compound	space group	system	method	remark	result
Ca₂Pd₃Ag	P6₃/mmc	neutral vacant Ag site, 36-atom supercell	TPSS	-	density of states within about 0.4 eV of the Fermi energy 0.412 states/eV per atom
Li₃AlGa₂O₆	Cm	(010) slab, t_film = 4.6 Å	HSE06	-	calculated Eg (direct) 4.023 eV
WCrB	Immm	(100) slab, t_film = 4.6 Å	HISS	-	calculated band gap 0.00 eV
CdSiAs₂	P4̄m2	substitutional Al on the Si site, 1 of 8 replaced	SOGGA	-	substitutional energy -0.68 eV
ZrTa₂NbN₄	P4mm	-	r2SCAN+D3(BJ)-ATM+SOC	-	density of states within about 0.2 eV of the Fermi energy 0.404 states/eV per atom
Ti3Cu2Ga	P4/mmm	-	PBEsol	without LO-TO splitting	maximum zone-center phonon frequency (no LO-TO splitting) 262 cm^-1
LiTlPb₂O₆	R3	substitutional Sc on the Pb site (site 2 of 2), 1 of 8 replaced	HSE06	-	calculated widest band gap in the vicinity of the Fermi level 0.788 eV; calculated energy gap between occupied and unoccupied states 0.364 eV; total magnetic moment per cell 1 Bohr magnetons; largest atomic spin magnetic moment 0.223 Bohr magnetons
Ga3Al2P2As3	Cm	Pb substituting for Al (site 2 of 2), 1 in 6	r2SCAN	-	lattice parameter a 13.22 Å; cell parameter along the b axis 3.981 Å; lattice parameter c 9.797 Å; mean dopant-site bond length (CN = 4) 2.725 Å; change in cell volume per atom 2.877 %